PET-OMat-S (machine-learned potential) predicts that CrPt6Mn (space group P4/mmm) has a formation energy per atom of -0.31 eV per atom.

DFT (r2SCAN) gives Co$_3$Rh$_2$PtNi$_2$ (space group Cm) a formation energy per atom of -0.02 eV per atom.

DFT (r2SCAN) gives Ca2MgCu4Ga3 (space group P-4m2) a formation energy per atom of -0.29 eV per atom.

PBEsol+D3 predicts that Cd$_2$Al$_2$Te$_5$ (space group P-3m1) (remark: doubtful: it includes the strain energy of another functional's geometry) has a formation energy per atom of -0.29 eV per atom.

r2SCAN+rVV10 predicts that niobium oxydibromide (space group C2) (remark: doubtful: it includes the strain energy of another functional's geometry) has a formation energy per atom of -1.95 eV per atom.

rVV10 predicts that Bi2Te3-type indium sesquitelluride (space group R-3m) has a formation energy per atom of -0.24 eV per atom. When In2Te3 (F-43m) is measured, the formation enthalpy is -45.8 kcal/mol, or -0.397 eV/atom (298 K).

DFT (PBEsol) gives YGaN$_2$ (space group C2/m) a formation energy per atom of -0.94 eV per atom.

SOGGA gives MgZr3Ir2NiZn2 (space group Amm2) a formation energy per atom of -0.54 eV per atom.